H-covered 4H-SiC(000-1), reaction NH2(g) + H* → NH3(g) (abstraction by a radical) at a surface C atom, 0.98 nm² cell by HSE06-D3(BJ)//r2SCAN+rVV10 (remark: its k-points omit Γ, so the gap may be too wide) -> E_LUMO of the reacted slab vs. vacuum (any gas-phase product removed) -2.70 eV